1. monoclinic MnRu₅ in P2/m, monoclinic: DFT (PBEsol) mean nearest-neighbour (NN) distance of ruthenium for a coordination number of 12 2.644 Å
2. Nb4MnRuIr6 in C2/m: DFT (r2SCAN) mean nearest-neighbour (NN) distance of ruthenium for a coordination number of 12 2.739 Å, mean nearest-neighbour (NN) distance of manganese for a coordination number of 12 2.752 Å
3. triclinic Rh₄Co₆NiRu in P-1, triclinic: DFT (PBEsol) mean nearest-neighbour (NN) distance of ruthenium for a coordination number of 12 2.600 Å
4. monoclinic W₂CoRuCu₃Ni in C2/m, monoclinic: DFT (r2SCAN) mean nearest-neighbour (NN) distance of ruthenium for a coordination number of 12 2.622 Å, mean nearest-neighbour (NN) distance of cobalt for a coordination number of 12 2.622 Å
5. TaTiCo5Ru in Pmm2: DFT (r2SCAN) mean nearest-neighbour (NN) distance of ruthenium for a coordination number of 12 2.589 Å
6. orthorhombic RuPt₃Cu₂Al₂ in Fmmm, orthorhombic: DFT (r2SCAN) mean nearest-neighbour (NN) distance of ruthenium for a coordination number of 12 2.732 Å
7. orthorhombic CoRu₅Ni₂Cu₆ in Amm2, orthorhombic: DFT (PBEsol) mean nearest-neighbour (NN) distance of ruthenium for a coordination number of 12 2.576 Å
8. orthorhombic Ru₂Rh₂Co₅ in Imm2, orthorhombic: DFT (r2SCAN) mean nearest-neighbour (NN) distance of ruthenium for a coordination number of 12 2.608 Å